| Crystal | Symmetry | Case | Theory | Remark | Result |
|---|---|---|---|---|---|
| amorphous In-Zn oxide (In:Zn = 1:2) | - | In atom (neighbours O at 2.10, 2.16, 2.19, 2.20 and 2.23 Å; nearest metal Zn at 2.95 Å; 2.63 Å from the defect) at an O vacancy with one H 3.9 Å away (charge 0; as H on metal; the missing O was bonded to 1 In and 3 Zn; the metals nearest to the vacant site are In at 1.9 Å, Zn at 1.9 Å, In at 2.4 Å, In at 2.6 Å and Zn at 3.2 Å) | r²SCAN | a learned potential made the glass; it may ionize in a larger cell; this form is never the stable one in HSE06 | net s spin on the atom (in its PAW sphere) 0.002 electrons; net p spin on the atom (in its PAW sphere) 0.001 electrons; net d spin on the atom (in its PAW sphere) 0.001 electrons |
| reaction Ru(Me-amd)2(CO)2* + O* → Ru(Me-amd)(CO)2* + CH3NC(CH3)(O)NCH3* on Ru(10-15) precovered with 5.9 O per nm² | - | 1.69 nm² cell, Me-amd: N,N'-dimethylacetamidinate | RPBE//rev-vdW-DF2 | the layer rearranges into a higher form than its reference, and a lower one may exist; the search may have missed a lower arrangement of the layer; the path's real top is probably higher; only an estimate, as no saddle converged; it binds differently on the clean surface; the clean surface's cell may differ in width; the clean surface's value is doubtful | energy of the transition state less that on the clean surface, both relative to the gas 1.88 eV |
| MgO(111) bearing 13.1 bridging OH per nm² | - | band of the O-H stretch of weakly hydrogen-bonded OH bonded to three Mg (2 modes per cell) at the reacting site after the step O-H* + Hf(NMe2)4 → O-Hf(NMe2)3* + HNMe2, slab model with a cell area of 0.9 nm² | rev-vdW-DF2 | not checked against measurements; the product may have lower forms | infrared intensity (per cell, field normal to the surface) 43 km/mol |
| 4H-SiC | P63mc | B on Si's site next to Be on Si's site, in its lowest form at each charge | HSE06 | the pair may not be bound; not checked against measurements | lowest principal value of the elastic dipole (positive if it expands the crystal) (charge -2, Fermi level at the valence band top) -12.3 eV; middle principal value of the elastic dipole (positive if it expands the crystal) (charge -2, Fermi level at the valence band top) -10.5 eV; highest principal value of the elastic dipole (positive if it expands the crystal) (charge -2, Fermi level at the valence band top) -3.2 eV |
| hydroxylated α-cristobalite SiO2(101) with 4.9 single silanols per nm² | - | reaction O-Hf(C5H5)2Me* + H2O → O-Hf(C5H5)2(OH)* + CH4 (co-reactant's ligand exchange; following O-H* + HfCp2Me2 → O-Hf(C5H5)2Me* + CH4; the grafted Hf is bonded to one O of the surface), 1.63 nm² simulation cell | rev-vdW-DF2//r2SCAN+rVV10 | not checked against measurements | adsorption energy before reaction (negative if bound) -0.65 eV; reaction energy (from the separated reactants to the separated products) -1.74 eV; reaction energy (from the separated reactants to the adsorbed products, before desorption) -1.92 eV; desorption energy of the gaseous product 0.18 eV |
| GaAs | F-43m | full screw dislocation, Burgers vector 1/2⟨110⟩, line along ⟨110⟩, core structure: glide set, reconstructed with a double period, dipole array with cores 20 Å apart | r²SCAN | not checked against measurements | smallest bond angle (at the core) 91 degrees; largest bond angle (at the core) 127 degrees; lowest change in an atom's Voronoi volume from the bulk (at the core) -3.6 %; highest change in an atom's Voronoi volume from the bulk (at the core) 5.7 % |
| In-Zn-O in the amorphous phase (In:Zn at. ratio 5:1) | - | O atom (bonded to 1 In and 3 Zn; 2.88 Å from the defect) at an O vacancy holding one H (charge +1; as H on metal; the missing O was bonded to 2 In and 1 Zn; nearest metals Zn at 1.9 Å, In at 2.2 Å, In at 2.5 Å, Zn at 3.2 Å and In at 3.2 Å) | HSE06 on r2SCAN geometries | such values missed their lab check; a learned potential made the glass; the sign means little, as η is near 1 | quadrupole coupling C_Q of ¹⁷O -2.65 MHz |
| aqueous conversion of [Hg(C3H2O4)(OH)(H2O)]⁻ (T-shaped, singlet, ligand bound by 1 carboxyl O) to [Hg(C3H3O4)(OH)2]⁻ (T-shaped, singlet, ligand bound by 1 carboxyl O, protonated at carboxyl O) | - | balanced by liquid water; ligand, in any protonation state: malonate | PBE0-D3(BJ)/SMD//B3LYP-D4 with no outer waters | not checked against measurements | standard Gibbs energy change at 25 °C 6.7 kJ/mol |
| OH-terminated m-HfO2(-111) (terminal OH: 2.3 nm⁻², bridging OH: 2.3 nm⁻²) | - | surface Hf atom (bonded to 6 O, and to F of the adsorbate; 1.9 Å below the adsorbate-free surface's top heavy atom) beside intact adsorbed CH2F2, coverage 0.76 × 10¹⁴ cm⁻² | PBEsol ΔSCF on r2SCAN+rVV10 geometries | its lab check passed, but had no case like this; its calibration, in a metal, may not carry over; less sure for a transition metal in a compound | core-level Hf 4f7/2 binding energy (from the vacuum level of the adsorbate-free surface, calibrated to one measured line) 21.20 eV |
| interstitial H near the interface of SiO2 on Ge(001) | - | 0.4 Å into the amorphous SiO2 from interface 2, bonded to 1 O at charge +1, bonded to 1 O at charge -1 | HSE06 | one site in one model; shallow levels aren't counted; includes a wider rearrangement of the stack; its rebonding leaves an atom further out short of a bond; the H stays a proton, with its electrons on the stack's own atoms; its depth differs with its charge | stable charge with the Fermi level at the VBM of Ge 1 e; stable charge with the Fermi level at the CBM of Ge -1 e |
| Ba,Ta-codoped polar orthorhombic HfO2 (Pca2₁) with 6.25% Ba and 12.5% Ta on the cation sites | - | no applied stress, one SQS realization with cell contents Hf26Ta4Ba2O64 | r2SCAN+rVV10 | - | density 10.231 g/cm³; effective polar phonon frequency 289 cm-1 |
| clean (10-10) facet of AlN | - | ordered monolayer of the sulfonic acid C10H5F17O3S (R-SO3H → RSO3* + H*, R = 1H,1H,2H,2H-perfluorodecyl, H* on a surface anion), molecules packed at 3.24 per nm², 1 to a cell | r2SCAN+rVV10 on rev-vdW-DF2 geometries | not checked against measurements | reaction energy per molecule (from the uncoated surface and the gas, negative if favourable) -6.08 eV |